Computed values

Ru on a lattice site in diamond-cubic Ge (Fd3̄m) (neutral) was studied in PBEsol (partly with r2SCAN force constants) + T-matrix and Boltzmann transport (remark: the same calculation in r2SCAN missed its lab check; from a small supercell, whose images affect the defect strongly; the host's gap nearly or wholly closes in this functional; sensitive to a small gap between the defect's levels), where its lattice thermal conductivity at 300 K (1e17 defects/cm³) equals 49.9 W/(m K), its lattice thermal conductivity at 300 K (1e18 defects/cm³) equals 49.7 W/(m K), its lattice thermal conductivity at 300 K (1e19 defects/cm³) equals 47.7 W/(m K), its lattice thermal conductivity at 300 K (1e20 defects/cm³) equals 38.1 W/(m K) and its lattice thermal conductivity at 300 K (1e21 defects/cm³) equals 21.2 W/(m K).
Within r2SCAN, Si substituting for Ni at the Σ7 (321)[-111] symmetric tilt grain boundary in CsCl-type NiAl (substituting on the most open Ni site, one solute atom per 0.92 nm²) (remark: not checked against measurements) is found to have a segregation energy from a substitutional site in bulk NiAl (negative if bound) of -1.33 eV.
substitutional N on the O site in amorphous In-Zn-O (In:Zn = 1:3) (mean over sites, Fermi level at the conduction band minimum, against ½N2 and ½O2) was studied in HISS (remark: a learned potential made the glass; not checked against measurements, and a related check on crystals missed; a single hole may be bound too weakly), where its formation energy (charge 0) equals 4.86 eV.
Within transition-state theory on r2SCAN+rVV10, the etch step CH3F(g) → CH3 (on 1 O) + F (on 1 Ti) (CH3F breaking its C-F bond) on clean TiO₂-terminated (001) surface of tetragonal SrTiO₃ (1.21 nm² cell) (remark: not checked against measurements) is found to have a log10 of the rate of crossing the barrier in s⁻¹ (from the gas at 1 Torr, per free site, 250 °C) of -8.3, a log10 of the rate of crossing the barrier in s⁻¹ (from the gas at 1 Torr, per free site, 600 °C) of -4.0, a log10 of the rate constant of crossing the barrier in s⁻¹ (from the adsorbed state, 25 °C) of -16.1, a log10 of the rate constant of crossing the barrier in s⁻¹ (from the adsorbed state, 250 °C) of -4.0 and a log10 of the rate constant of crossing the barrier in s⁻¹ (from the adsorbed state, 600 °C) of 2.5.